First-principles data

Formula	Space group	Theory	Magnetic moment per atom [μB/atom]
YNi₆Sn₆	#191	r²SCAN	0.00
Ti₂Ta₅B₄N₅	#187	r²SCAN	0.00
CsPdF₅	#2	r²SCAN+rVV10	0.00
Cs₂PbSn	#59	r²SCAN	0.00